DFT results

We ran DFT-PBEsol on an H interstitial located at the Sigma 5 (310)[001] symmetric tilt boundary in fluorite NiSi2 (one solute atom per 0.92 nm²) (remark: not checked against measurements) and found that its segregation energy from an interstitial site in bulk NiSi2 (negative if bound) (most stable site) is -1.05 eV. When interstitial H at the coincidence interface of Si-terminated NiSi2(111) with Ti-terminated TiN(111) (most stable interstitial site, one solute atom per 0.88 nm², matched at 7:12 surface cells, rotated by 10.9°, TiN strained by -2.8% and -2.8%) is calculated with DFT (r2SCAN) (remark: not checked against measurements; an idealized interface, with no sites tried inside the TiN), the segregation energy from an interstitial site in bulk NiSi2 (negative if bound) is -2.06 eV. When interstitial H at the metastable form of the coincidence interface of Si-terminated NiSi2(111) with O-terminated α-quartz SiO2(0001) (one solute atom per 0.88 nm², matched at 7:4 surface cells, rotated by 19.1°, SiO2 strained by 2.4% and 2.4%) is calculated with RPBE (remark: not checked against measurements; an idealized interface, with no sites tried inside the SiO2; the partner has distorted; the clean interface may be only metastable), the segregation energy from an interstitial site in bulk NiSi2 (negative if bound) (most stable site) is -1.71 eV. When interstitial C at the coincidence interface of Si-terminated NiSi2(111) with Si-terminated 3C-SiC(111) (one solute atom per 1.13 nm², matched at 9:13 surface cells, rotated by 13.9°, SiC strained by 2.9% and 2.9%) is calculated with DFT-PBEsol (remark: not checked against measurements; an idealized interface, with no sites tried inside the SiC), the segregation energy from an interstitial site in bulk NiSi2 (negative if bound) (most stable site) is -1.62 eV.